NbBr2F2 [Immm] by r2SCAN+rVV10 with independent particles and HSE06's gap, where absorption reaches 1 per μm (remark: by direct transitions alone, 0.60 eV above the indirect gap) → optical absorption edge taken at α = 1 μm⁻¹ 3.46 eV
K12Ti2SiS12 [P-42_1c], gap: HSE06, wavelength: 589, thickness: 500 by r2SCAN with independent particles and HSE06's gap, where absorption reaches 1 per μm → optical absorption edge taken at α = 1 μm⁻¹ 3.79 eV
K3SbSe3S [R3c], gap: HSE06, wavelength: 589, thickness: 500 by r2SCAN+rVV10 with independent particles and HSE06's gap, where absorption reaches 1 per μm (remark: 0.44 eV above the gap) → optical absorption edge taken at α = 1 μm⁻¹ 3.02 eV
NaAg2HS2 [P3m1] by r2SCAN with independent particles and r2SCAN's gap, where absorption reaches 1 per μm → optical absorption edge taken at α = 1 μm⁻¹ 0.73 eV
NbTeCl [R3m], gap: HSE06, wavelength: 589, thickness: 500 by r2SCAN+rVV10 with independent particles and HSE06's gap, where absorption reaches 1 per μm (remark: by direct transitions alone, 0.57 eV above the indirect gap) → optical absorption edge taken at α = 1 μm⁻¹ 2.05 eV
K5CuSb2 [P6_3/mmc] by r2SCAN+rVV10 with independent particles and HSE06's gap, where absorption reaches 1 per μm (remark: 0.64 eV above the gap) → optical absorption edge taken at α = 1 μm⁻¹ 1.84 eV
ZnHfN2 [P3m1], gap: HSE06, wavelength: 589, thickness: 500 by r2SCAN with independent particles and HSE06's gap, where absorption reaches 1 per μm (remark: by direct transitions alone, 0.41 eV above the indirect gap) → optical absorption edge taken at α = 1 μm⁻¹ 3.77 eV
Be10P2Se7 [P3m1] by r2SCAN+rVV10 with independent particles and HSE06's gap, where absorption reaches 1 per μm (remark: by direct transitions alone, 1.21 eV above the indirect gap) → optical absorption edge taken at α = 1 μm⁻¹ 2.69 eV
BaSb2S4 [C2/m] by r2SCAN+rVV10 with independent particles and HSE06's gap, where absorption reaches 1 per μm (remark: by direct transitions alone, 0.21 eV above the indirect gap) → optical absorption edge taken at α = 1 μm⁻¹ 0.85 eV
monoclinic InNbO4 by r2SCAN with independent particles and G0W0's gap, where absorption reaches 1 per μm (remark: by direct transitions alone, 0.17 eV above the indirect gap) → optical absorption edge taken at α = 1 μm⁻¹ 5.17 eV
MgSn2Br4Cl2 [C2/m] by r2SCAN+rVV10 with independent particles and G0W0's gap, where absorption reaches 1 per μm (remark: 0.42 eV above the gap) → optical absorption edge taken at α = 1 μm⁻¹ 4.46 eV
LiB3 [I-4m2] by r2SCAN with independent particles and r2SCAN's gap, where absorption reaches 1 per μm (remark: by direct transitions alone, 0.15 eV above the indirect gap) → optical absorption edge taken at α = 1 μm⁻¹ 0.99 eV